{"formula": "Pb4SSe2Te", "sg": "F222, orthorhombic", "xc": "DFT-r2SCAN", "median energy of the optical transitions [eV]": 2.726}
{"formula": "SnGe3Se3Te", "sg": "Amm2, orthorhombic", "case": "(100) plane strained biaxially by +1%", "xc": "mBJ", "median energy of the optical transitions [eV]": 2.024}